With r2SCAN with semicore states, we obtain for an O atom (bonded to 1 In and 2 Ga at 1.83 to 2.18 Å) in a-InGaZnO4 model prepared by cooling at 270 K/ps (defect-free, melt-quenched sample 4) (remark: such values missed their lab check; a learned potential made the glass) a ¹⁷O quadrupole coupling constant (C_Q) of 4.65 MHz.